We ran PBE on tetragonal ordered Sc₀.₅Al₀.₅N (P4/mmm) (under biaxial strain of +1.6% in the (110) plane, other dimensions fixed) and found that its energy relative to the unstrained cell is 7.501 meV/atom and its mean in-plane stress, positive in tension is 7.325 GPa.

We ran PBEsol on tetragonal In₂GaAs₃ (I4̄m2) ((001) plane strained biaxially by -1.5%) and found that its energy relative to the unstrained cell is 3.279 meV/atom and its mean in-plane stress, positive in tension is -1.317 GPa.

We ran PBEsol on CdO (F-43m) (+1% biaxial strain in the (110) plane) and found that its energy relative to the unstrained cell is 0.999 meV/atom and its mean in-plane stress, positive in tension is 1.103 GPa.

When Ta6SnGe (Pm-3) (+1.5% biaxial strain in the (001) plane, other dimensions held) is calculated with PET-OMat-S (machine-learned potential), the energy relative to the unstrained cell is 9.877 meV/atom and the mean in-plane stress, positive in tension is 5.644 GPa.

When A15 Mo₃Al ((001) plane strained biaxially by +2.4%) is calculated with PET-OMAD-S (machine-learned potential), the energy relative to the unstrained cell is 25.32 meV/atom and the mean in-plane stress, positive in tension is 10.87 GPa.

When CsYCdSe3 (Cmcm) (+2% biaxial strain in the (010) plane, other dimensions held) is calculated with PBE, the energy relative to the unstrained cell is 5.164 meV/atom and the mean in-plane stress, positive in tension is 1.308 GPa.

When rhombohedral Ge₂BiSbTe₅ (R3m) ((0001) plane strained biaxially by -1.6%) is calculated with LDA, the energy relative to the unstrained cell is 4.221 meV/atom and the mean in-plane stress, positive in tension is -1.387 GPa.

We ran r2SCAN on hexagonal CaMg₄Y (P6̄m2) ((0001) plane strained biaxially by -1.6%) (remark: doubtful: it includes the strain energy of another functional's geometry) and found that its energy relative to the unstrained cell is 7.090 meV/atom.

We ran LDA on ZnCdHg2S2Te2 (P3m1) (+2% biaxial strain in the (0001) plane) and found that its energy relative to the unstrained cell is 5.959 meV/atom and its mean in-plane stress, positive in tension is 1.783 GPa.

We ran GFN1-xTB (tight binding) on tetragonal ordered Sn₀.₇₅Si₀.₂₅ (P4̄m2) (uniaxial ε_[110] = +1.6%, ε_⊥ = 0) and found that its energy relative to the unstrained cell is 2.034 meV/atom and its uniaxial stress, positive in tension is 1.315 GPa.

When MgZnO2 (P3m1) (-2.4% uniaxial strain along [11-20]) is calculated with PBE, the energy relative to the unstrained cell is 2.893 meV/atom and the uniaxial stress, positive in tension is -3.077 GPa.

When TaVN2 (P-6) (+0.75% uniaxial strain along [0001]) is calculated with SevenNet-0 (machine-learned potential), the energy relative to the unstrained cell is 0.597 meV/atom and the uniaxial stress, positive in tension is 2.381 GPa.

When orthorhombic Rh₂Co₄Ni (Imm2) ((100) plane strained biaxially by -2.4%) is calculated with PET-OMat-S (machine-learned potential), the energy relative to the unstrained cell is 16.91 meV/atom and the mean in-plane stress, positive in tension is -9.777 GPa.

We ran PET-MAD-S 1.6 (machine-learned potential) on HfZrNbN3 (I4mm) (+3% biaxial strain in the (001) plane, other dimensions held) and found that its energy relative to the unstrained cell is 36.25 meV/atom and its mean in-plane stress, positive in tension is 15.47 GPa.

When tetragonal ordered Ge₀.₂₅Si₀.₇₅ (P4̄m2) ((001) plane strained biaxially by -3%) is calculated with PBE, the energy relative to the unstrained cell is 19.89 meV/atom and the mean in-plane stress, positive in tension is -5.196 GPa.

We ran r2SCAN on orthorhombic ordered Ta₀.₅Nb₀.₅As₀.₅P₀.₅ (Pmm2) (under biaxial strain of +1.5% in the (001) plane, other dimensions fixed) and found that its energy relative to the unstrained cell is 10.57 meV/atom and its mean in-plane stress, positive in tension is 6.767 GPa.

When tetragonal ordered In₀.₅Ga₀.₅Se (P4/mmm) ((001) plane strained biaxially by +4.5%) is calculated with PET-OMAD-S (machine-learned potential), the energy relative to the unstrained cell is 21.78 meV/atom and the mean in-plane stress, positive in tension is 3.211 GPa.

We ran rev-vdW-DF2 on rhombohedral ordered Sn₀.₂Ge₀.₈S₀.₂Te₀.₈ (R3m) ((0001) plane strained biaxially by +2.4%) and found that its energy relative to the unstrained cell is 7.908 meV/atom and its mean in-plane stress, positive in tension is 1.934 GPa.

We ran PBEsol on H2Mg2SiO5 (Imm2) (+2% biaxial strain in the (001) plane) and found that its energy relative to the unstrained cell is 3.777 meV/atom and its mean in-plane stress, positive in tension is 2.775 GPa.

We ran PET-MAD-S 1.6 (machine-learned potential) on ScInN2 (C2/m) (-2.25% biaxial strain in the (001) plane) and found that its energy relative to the unstrained cell is 15.20 meV/atom and its mean in-plane stress, positive in tension is -9.481 GPa.

When orthorhombic CaCl2 (Pnnm) (-2.4% biaxial strain in the (010) plane) is calculated with PBE, the energy relative to the unstrained cell is 3.202 meV/atom and the mean in-plane stress, positive in tension is -0.677 GPa.

We ran PET-OMat-S (machine-learned potential) on orthorhombic Rb₂MnTe₂ (Ibam) ((001) plane strained biaxially by -2.25%) and found that its energy relative to the unstrained cell is 4.467 meV/atom and its mean in-plane stress, positive in tension is -0.825 GPa.

When tetragonal ordered Hf₁.₅Zr₀.₅CN (I4/mmm) ((001) plane strained biaxially by -0.75%) is calculated with SevenNet-0 (machine-learned potential), the energy relative to the unstrained cell is 2.379 meV/atom and the mean in-plane stress, positive in tension is -4.220 GPa.

When Al2Te3 (R3) (+3% shear strain between [1-100] and [0001]) is calculated with PBE, the energy relative to the unstrained cell is 0.985 meV/atom and the shear stress is 0.322 GPa.

When orthorhombic ordered SnS₁.₅Se₀.₅ (Ima2) (under biaxial strain of +2% in the (001) plane, other dimensions fixed) is calculated with SevenNet-0 (machine-learned potential), the energy relative to the unstrained cell is 4.340 meV/atom and the mean in-plane stress, positive in tension is 1.323 GPa.

We ran SevenNet-l3i5+D3(BJ) (machine-learned potential) on monoclinic ordered Zr₀.₅Ti₀.₅I₄ (C2) (under biaxial strain of -1.5% in the (100) plane, other dimensions fixed) and found that its energy relative to the unstrained cell is 1.995 meV/atom and its mean in-plane stress, positive in tension is -0.600 GPa.

We ran vdW-DF-cx on hexagonal ordered W₀.₇₅Mo₀.₂₅S₂ (P6̄m2) ((0001) plane strained biaxially by -1.5%) and found that its energy relative to the unstrained cell is 7.625 meV/atom and its mean in-plane stress, positive in tension is -4.729 GPa.

When orthorhombic PtAgCuAl (Pmmm) (uniaxial ε_[010] = +1%, ε_⊥ = 0) is calculated with EAM (force field) (remark: doubtful: it relaxed to a cell whose proportions differ from the given one's by over 8%), the energy relative to the unstrained cell is 0.844 meV/atom and the uniaxial stress, positive in tension is 1.779 GPa.

We ran MACE-MPA-0 (machine-learned potential) on orthorhombic TiSnS₄ (Imma) ([010]–[001] shear strain: +3.6%) and found that its energy relative to the unstrained cell is 2.465 meV/atom and its shear stress is 0.992 GPa.

When brookite TiO2 (Pbca) (-4.5% biaxial strain in the (001) plane, other dimensions held) is calculated with PBE, the energy relative to the unstrained cell is 67.58 meV/atom and the mean in-plane stress, positive in tension is -22.95 GPa.

We ran MACE-MPA-0 (machine-learned potential) on MgZn4S4Se (R3m) (+0.75% biaxial strain in the (10-10) plane) and found that its energy relative to the unstrained cell is 0.849 meV/atom and its mean in-plane stress, positive in tension is 0.835 GPa.

When trigonal GeBiGa₃Te₇ (P3m1) ((0001) plane strained biaxially by -0.75%) is calculated with rVV10, the energy relative to the unstrained cell is 0.534 meV/atom and the mean in-plane stress, positive in tension is -0.439 GPa.